Calculated properties

formula	system	method	remark	initial-state contribution to the Ga 1s binding energy shift from the average over Ga atoms in the defect-free film [eV]	change in the atom's initial-state Ga 1s binding energy on introducing the defect [eV]
non-crystalline Ga₂O₃	Ga atom (bonded to 5 O; 3.10 Å from the defect) at interstitial H (charge -1; as H on metal; nearest metals Ga at 1.5 Å, Ga at 2.4 Å, Ga at 3.1 Å, Ga at 3.2 Å and Ga at 3.3 Å)	r2SCAN	not checked against measurements; a learned potential made the glass; usually not the lowest form at this charge; without the cell's charged background, about 0.2 eV higher per unit of positive charge; with the core hole its sign may differ	0.12	0.04
amorphous phase of In-Ga-Zn-O with 1:2:1 cation stoichiometry	Ga atom (bonded to 4 O; 3.09 Å from the defect) at interstitial H (charge -1; as a hydroxyl; nearest metals Zn at 2.2 Å, Ga at 2.2 Å, In at 2.7 Å, Zn at 2.8 Å and Ga at 3.1 Å)	r2SCAN	not checked against measurements; a learned potential made the glass; metals trap two of the electrons, and in HSE06 such forms are almost never as stable as charge +1; without the cell's charged background, about 0.2 eV higher per unit of positive charge; with the core hole its sign may differ	-0.26	0.06
amorphous phase of In-Ga-Zn-O with 10:1:1 cation stoichiometry	Ga atom (neighbours O at 1.87, 1.88, 1.96 and 1.98 Å; H at 1.79 Å; nearest metal Zn at 3.01 Å; 1.79 Å from the defect) at an O vacancy holding one H (charge +1; as H on metal; the missing O was bonded to 1 In, 1 Ga and 1 Zn; nearest metals Ga at 1.8 Å, Zn at 2.0 Å, In at 2.2 Å, In at 3.3 Å and In at 3.7 Å)	r2SCAN	not checked against measurements; a learned potential made the glass; the structure isn't a minimum in HSE06; without the cell's charged background, about 0.2 eV higher per unit of positive charge; with the core hole its sign may differ	0.18	0.56
amorphous phase of In-Ga-Zn-O with 2:3:1 cation stoichiometry	Ga atom (bonded to 4 O; 3.42 Å from the defect) at an O vacancy (charge 0; the missing O was bonded to 2 Ga and 1 Zn; nearest metals Ga at 1.6 Å, Ga at 1.7 Å, Zn at 2.7 Å, Ga at 3.4 Å and Zn at 3.5 Å)	r2SCAN	not checked against measurements; a learned potential made the glass; with the core hole its sign may differ	0.19	-0.11